Calculated properties

Crystal  Symmetry  Case  Method  Remark  Result
strontium nickel silver germanide (SrNiAgGe)  P4/nmm  (100) facet, 4.0 Å slab  LDA  doubtful: it includes the strain energy of another functional's geometry  surface energy 1.1 J/m²
Sn3Ge5  P-4m2  Al substituting for Ge (next to 2 Ge and 2 Sn), 1 in 20  HSE  -  density of states within about 0.4 eV of the Fermi level 0.114 states/eV per atom
Fr₂HCl(10-10)  R-3m  8.2 Å slab  GAM  -  ionization potential 2.8 eV
C11b PdTi₂  -  Bi-for-Ti substitution, doped with 10% bismuth  HISS  -  density of states within about 0.4 eV of the Fermi level 0.462 states/eV per atom
Al₃In₅P₃As₅  Pm  Te-for-As substitution (site 5 of 5), 1 out of 10  r²SCAN  doubtful  substitution energy 1.1 eV
RuCuAl6  P2/m  -  GGA-PBEsol  -  density of states within about 0.4 eV of the Fermi level 0.423 states/eV per atom
VOCl  Pmmn  2D sheet, 2L  rev-vdW-DF2  -  cleavage energy 0.2 J/m²
intermetallic ScRhAu₂(100)  I4/mmm  9.7 Å slab  r²SCAN+SOC  -  calculated band gap 0.0 eV
InAl2C  P63/mmc  (10-10) surface, 13.5 Å film  HSE  doubtful: it includes the strain energy of another functional's geometry  surface energy 1.4 J/m²
filled skutterudite SnCo₄Sb₁₂  -  Rh-for-Co substitution, 1 out of 8  r²SCAN  -  lattice constant a 9.169 Å; mean distance from the doped site to its 6 nearest neighbours 2.633 Å; change in volume per atom 1.015 %
Rh2ZnPdBi8  I4/mmm  -  GGA-PBEsol  -  bulk modulus 82 GPa
Ba₅Se₃STe  Imm2  -  HSE  -  calculated band gap 2.6 eV